DFT results

crystal, symmetry, method, worst-axis resistivity scaling figure of merit ρ_0 × λ [×10⁻¹⁶ Ω m²]
Co6CaGe6, Immm, DFT-r2SCAN, 30.2